According to HSE, Al3As2Sb [No. 157] (fixed Ga3As2Sb cell) has a computed direct band gap of 1.626 eV.

At the RS-DDH+SOC level, CaZnSSe [No. 115] shows a computed direct band gap of 3.083 eV.

At the HSE level, yttrium scandium indium sulfide (YSc2In3S6) [No. 12] shows a computed direct band gap of 1.738 eV.

At the HSE level, lead cadmium selenide (PbCdSe2) [No. 26] shows a computed direct band gap of 2.418 eV and a harmonic average of the effective mass of holes over crystal directions of 0.586 m0.

According to r²SCAN, scandium tantalum oxide (ScTaO4) [No. 109] (fixed IrTaO4 cell) has a computed direct band gap of 3.928 eV.

At the HSE level, lithium strontium phosphide (LiSrP) [No. 194] shows a computed direct band gap of 2.163 eV and a median energy of optical transitions of 4.813 eV.

According to B3PW91, ordered Cd0.5Hg0.25Zn0.25Se [No. 8] (+0.8% biaxial strain parallel to (001)) has a computed direct band gap of 1.341 eV.

According to HSE12s, WSiO4 [No. 109] has a computed direct band gap of 2.167 eV.